With r2SCAN+rVV10, we obtain for a structurally rearranged, initially clean (001) face of monoclinic ZrO2 that has adsorbed 0.9 HBr molecules per square nanometer (A = 1.07 nm² per surface cell) (remark: from a provisional projection) an ICOHP_avg,before of retained Zr–O back bonds for surface Zr that ends up bonded to 1 added Br of -4.78 eV and a ⟨ICOHP⟩ of intact Zr–O backbonds, after modification, surface Zr with 1 added Br of -4.35 eV.

With r2SCAN+rVV10, we obtain for initially bare rutile TiO2(110), after replacing 1.7 O per nm² by S (A = 1.15 nm² per surface cell) (remark: from a provisional projection; sensitive to the slab's thickness) an ICOHP_avg,before of retained Ti–O back bonds for surface Ti that ends up bonded to 1 added S of -4.13 eV and a ⟨ICOHP⟩ of intact Ti–O backbonds, after modification, surface Ti with 1 added S of -4.39 eV.

Calculations on initially clean, siloxane-terminated α-quartz SiO2(0001) with 4.9 O/nm² replaced by Cl (2 Cl per O) (A = 1.44 nm² per surface cell) with r2SCAN+rVV10 (remark: a rebuilt layer, which a real surface needn't reach; from a provisional projection) yield an ICOHP_avg,before of retained Si–O back bonds for surface Si that ends up bonded to 1 added Cl of -9.09 eV and a ⟨ICOHP⟩ of intact Si–O backbonds, after modification, surface Si with 1 added Cl of -8.88 eV.